Computed values

Calculations on a H interstitial in orthorhombic RbNa2Bi in Pmmn with r²SCAN+rVV10, against HSE06's band edges yield a formation energy of interstitial H⁺ at the valence-band top of 0.80 eV.
Calculations on interstitial H in Cu2ZnSnS4 in I-42m with r²SCAN, against HSE06's band edges yield a formation energy of interstitial H⁺ at the valence-band top of 0.97 eV.
Calculations on a H interstitial in TlI-type tin(II) sulfide with r²SCAN+rVV10, against HSE06's band edges yield a formation energy of interstitial H⁺ at the valence-band top of 1.23 eV.
Calculations on a H interstitial in tetragonal bismuth oxytelluride in I4/mmm with r²SCAN, against HSE06's band edges yield a formation energy of interstitial H⁺ at the valence-band top of 0.99 eV.
With r²SCAN, against HSE06's band edges, we obtain for a H interstitial in rhombohedral Cu4Sn7S16 in R3m a formation energy of interstitial H⁺ at the valence-band top of 0.42 eV.
Calculations on a H interstitial in monoclinic BaGa2As2 in P21/c with r²SCAN, against HSE06's band edges yield a formation energy of interstitial H⁺ at the valence-band top of 0.56 eV.
With r²SCAN+rVV10, against HSE06's band edges, we obtain for interstitial H in Bi2OS2 in P4/nmm a formation energy of interstitial H⁺ at the valence-band top of -0.05 eV.
Calculations on a H interstitial in cinnabar-type mercuric selenide with the study of a defect (r²SCAN+rVV10, against HSE06's band edges) yield a formation energy of interstitial H⁺ at the valence-band top of 0.44 eV and a defect's formation energy in mid-gap, under the growth that favours it of 1.16 eV.
Calculations on interstitial H in RaErAuSe3 in Cmcm with the study of a defect (r²SCAN+rVV10, against HSE06's band edges) yield a formation energy of interstitial H⁺ at the valence-band top of 1.04 eV and a defect's formation energy in mid-gap, under the growth that favours it of 2.02 eV.
With r²SCAN+rVV10, against HSE06's band edges, we obtain for a H interstitial in orthorhombic CdSnAsP in I212121 a formation energy of interstitial H⁺ at the valence-band top of 0.68 eV.
With r²SCAN, against HSE06's band edges, we obtain for a H interstitial in orthorhombic ruthenium sesquisilicide a formation energy of interstitial H⁺ at the valence-band top of 0.64 eV.
With r²SCAN+rVV10, against HSE06's band edges, we obtain for a H interstitial in orthorhombic Hg2CdTe2S in Cmc21 a formation energy of interstitial H⁺ at the valence-band top of 0.57 eV.
With r²SCAN+rVV10, against HSE06's band edges, we obtain for a H interstitial in tetragonal PrSF in P4/nmm a formation energy of interstitial H⁺ at the valence-band top of 0.04 eV.
With r²SCAN+rVV10, against HSE06's band edges, we obtain for interstitial H in TbSeI in Pmmn a formation energy of interstitial H⁺ at the valence-band top of 0.32 eV.
Calculations on a H interstitial in monoclinic Cd2Sn2SbAs3 in C2 with r²SCAN+rVV10, against HSE06's band edges yield a formation energy of interstitial H⁺ at the valence-band top of 1.04 eV.
With r²SCAN, against HSE06's band edges, we obtain for a H interstitial in stannite Cu2HgSnSe4 in I-42m a formation energy of interstitial H⁺ at the valence-band top of 1.06 eV.
Calculations on a H interstitial in tetragonal CdZnSn2Sb4 in I-4 with r²SCAN+rVV10, against HSE06's band edges yield a formation energy of interstitial H⁺ at the valence-band top of 1.44 eV.
Calculations on a H interstitial in rhombohedral Pb2SbI in R-3m with r²SCAN+rVV10, against HSE06's band edges yield a formation energy of interstitial H⁺ at the valence-band top of 1.93 eV.
Calculations on a H interstitial in cubic ordered InAs0.75P0.25 in P-43m with r²SCAN+rVV10, against HSE06's band edges yield a formation energy of interstitial H⁺ at the valence-band top of 0.98 eV.
With r²SCAN, against HSE06's band edges, we obtain for a H interstitial in tetragonal LiIn3As2S2 in P-4m2 a formation energy of interstitial H⁺ at the valence-band top of 0.50 eV.
With r²SCAN, against HSE06's band edges, we obtain for interstitial H in Cu2CdSnSe2S2 in C2 a formation energy of interstitial H⁺ at the valence-band top of 0.89 eV.
With r²SCAN+rVV10, against HSE06's band edges, we obtain for a H interstitial in orthorhombic Ca3PtSb2 in Pnma a formation energy of interstitial H⁺ at the valence-band top of 1.31 eV.
Calculations on a H interstitial in orthorhombic tetraindium tritelluride in Pnnm with r²SCAN+rVV10, against HSE06's band edges yield a formation energy of interstitial H⁺ at the valence-band top of 0.94 eV.
Calculations on a H interstitial in cubic ordered Hg0.75Zn0.25S in P-43m with r²SCAN+rVV10, against HSE06's band edges yield a formation energy of interstitial H⁺ at the valence-band top of 0.12 eV.
With r²SCAN, against HSE06's band edges, we obtain for a H interstitial in hexagonal MgTa2N3 in P63/mcm a formation energy of interstitial H⁺ at the valence-band top of 1.77 eV.
Calculations on a H interstitial in tetragonal SrSbSe2F in P4/nmm with r²SCAN+rVV10, against HSE06's band edges yield a formation energy of interstitial H⁺ at the valence-band top of 0.01 eV.
With r²SCAN, against HSE06's band edges, we obtain for a H interstitial in chalcopyrite cadmium germanium arsenide in I-42d a formation energy of interstitial H⁺ at the valence-band top of 1.08 eV.
Calculations on interstitial H in tetradymite-type Bi2Te2Se in R-3m with r²SCAN+rVV10, against HSE06's band edges yield a formation energy of interstitial H⁺ at the valence-band top of 1.12 eV.
With r²SCAN+rVV10, against HSE06's band edges, we obtain for interstitial H in Ba2Cu2S3 in C2/m a formation energy of interstitial H⁺ at the valence-band top of 0.90 eV.
With r²SCAN+rVV10, against HSE06's band edges, we obtain for a H interstitial in wurtzite indium(III) arsenide in P63mc a formation energy of interstitial H⁺ at the valence-band top of 1.28 eV.